Computed values

Calculations on K2NaNpCl6 in P21/c with r2SCAN+U yield an on-site magnetic moment m_Np of 3.70 μ_B.
Calculations on BaCa10Mg2 in Fmmm with r²SCAN yield a magnitude of C_Q(Mg) of 2.83 MHz and a maximum magnesium nuclear quadrupole resonance (NQR) frequency of 0.823 MHz.
Calculations on Sr₂FeSnO₆ in Fm-3m with r2SCAN+U yield a maximum oxygen nuclear quadrupole resonance (NQR) frequency of 2.11 MHz.
With r2SCAN+rVV10, we obtain for C₁₃H₁₈N₄S in P-1 an average partial charge on carbon by Bader partitioning of 0.08 e, an average partial charge on hydrogen by Bader partitioning of 0.04 e, an average partial charge on nitrogen by Bader partitioning of -0.45 e and an average partial charge on sulfur by Bader partitioning of 0.03 e.
Calculations on AcFeSbO₆ in P-31c with r2SCAN+U yield a magnitude of C_Q(Sb) of 87.8 MHz, a maximum antimony nuclear quadrupole resonance (NQR) frequency of 24.8 MHz, a principal component of the electric field gradient at the oxygen site of -7.73 ×10²¹ V/m², an EFG asymmetry (O) of 0.84, a magnitude of C_Q(O) of 4.79 MHz and a maximum oxygen nuclear quadrupole resonance (NQR) frequency of 1.30 MHz.
With r²SCAN, we obtain for SrAg2F4 in C2/m a volume of 18.1 Å3/atom.
With r2SCAN + SOC, we obtain for Mn₂Pd₈As in P4/mmm a magnetocrystalline anisotropy K of -0.50 MJ/m³ and a magnetocrystalline energy of -0.26 meV per magnetic atom.
With r²SCAN, we obtain for NiAs-type CuSn an imaginary dielectric function ε_2 (interband only) at 0.5 eV of 43, an imaginary dielectric function ε_2 (interband only) at 0.75 eV of 47, an imaginary dielectric function ε_2 (interband only) at 1 eV of 39, an imaginary dielectric function ε_2 (interband only) at 1.25 eV of 33, an imaginary dielectric function ε_2 (interband only) at 1.5 eV of 33 and an imaginary dielectric function ε_2 (interband only) at 2 eV of 27.